[PBEsol] magnesium boronitride (Mg₃BN₃) (P6₃/m), (0001) surface plane, d_slab = 8.9 Å: ionization potential (IP) = 4.89 eV
[PBEsol] Cu₂Ba₂SO₃ (Fmmm): incompressibility = 88 GPa
[HSE06] CoHf₃Ge₂ (Pnma), (100) surface plane, d_slab = 15.8 Å (remark: doubtful: it includes the strain energy of another functional's geometry): surface energy σ = 1.87 J m-2
[TM] hexagonal perovskite Ta₄Ba₅O₁₅, H replacing O (site 3 of 3), site fraction 1/15 (remark: doubtful): total magnetization of the cell = 0.248 Bohr magnetons, maximum spin magnetic moment on a single atom = 0.102 Bohr magnetons
[GW (G₀W₀@PBEsol)] Au (Im-3m): DOS near E_F (about ±0.4 eV) = 0.250 states/eV per atom
[MEAM (force field)] Ni₃Co₂ (R3̄m), (0001) surface plane, d_slab = 10.0 Å: surface energy σ = 1.58 J m-2
[r2SCAN] Ni₂Cu₂Fe₂Pd (P1̄): cell volume per atom = 12.0 Å³ per atom
[HSE06] In₃Se₂ (R3̄m), (101̄1) surface plane, d_slab = 3.5 Å: theoretical band gap = 0.00 eV
[HSE06] La2PtSe (P63/mmc), (11-20) surface, 4.1 Å film: theoretical minimum direct band gap = 0.368 eV
[PBEsol] Fe5Ni6Cu (Cmmm), (010) surface, 15.8 Å film: average distance from each atom to its closest neighbor = 2.454 Å, film thickness (nucleus to nucleus) = 14.10 Å, minimum distance between any two atoms = 2.423 Å
[r²SCAN+SOC] AlGa₄Cu₃La₂ (P4̄m2), Y replacing La, site fraction 1/8: DOS near E_F (about ±0.4 eV) = 0.410 states/eV per atom
[r²SCAN+rVV10] Sc₂BaO₄ (I4₁/amd), Pb replacing Sc, site fraction 1/8: energy of substitution = 7.21 eV
[r2SCAN] CrW₄VN₆ (P3m1), Cu replacing Cr, site fraction 1/4: DOS near E_F (about ±0.4 eV) = 0.353 states/eV per atom, spin polarization P close to the Fermi level = 14.72 %, total magnetization of the cell = 8.521 Bohr magnetons, maximum spin magnetic moment on a single atom = 2.376 Bohr magnetons
[LDA (VWN)] MoUC₂ (Pnma), (001) surface plane, d_slab = 16.5 Å: theoretical band gap = 0.00 eV
[HSE06] Mo₅NbTa₄ (P4/mmm), (110) surface plane, d_slab = 4.5 Å: work function = 4.59 eV
[HSE06] Pb2CdO2Br2 (C2/m): theoretical band gap = 3.09 eV
[r²SCAN+D3(BJ)] GaIn₃Se₂S₂ (Pm), two-dimensional crystal, layer number N = 1: average distance from each atom to its closest neighbor = 2.493 Å, z_max − z_min of the atomic positions = 5.304 Å, unit-cell parameter a = 3.855 Å, lattice parameter b = 6.705 Å
[HSE06] GaLa₃O (C2/m): theoretical band gap = 0.00 eV
[LDA] Ca8Y (I4/mmm), (001) surface, 5.4 Å film (remark: doubtful): DOS near E_F (about ±0.2 eV) = 1.544 states/eV per atom
[PET-MAD-S 1.6 (machine-learned potential)] In₂CuAu₇Sb₂ (C2/m), neutral Cu interstitial, 24 atoms per supercell, pure elements as reference (remark: doubtful: the cells may differ in a second way, such as a distortion that only some of them made, so their differences needn't come from the stated change): formation enthalpy = 0.79 eV
[r²SCAN+SOC] cuprous nitride (Cu₃N) (Pm3̄m), Cr replacing Cu, with 8.33% chromium: total magnetization of the cell = 4.934 Bohr magnetons, largest magnitude of the atomic orbital moment μ_L = 0.009 Bohr magnetons
[HISS] Sr2CuO2Cl (R-3m), F substituting for O, 1 in 8 (remark: doubtful): theoretical largest energy gap near the Fermi level = 1.886 eV
[PBEsol] Cu₂Ti₃ (I4/mmm), (110) surface plane, d_slab = 4.3 Å: surface energy σ = 1.87 J m-2
[PBEsol] MnFe₂GeN (I4/mcm): unit-cell parameter a = 5.156 Å, cell length c = 7.593 Å, calculated density = 8.335 g/cm^3, average distance from each atom to its closest neighbor = 1.974 Å, Fe–neighbour distance averaged over the 2 closest atoms = 1.869 Å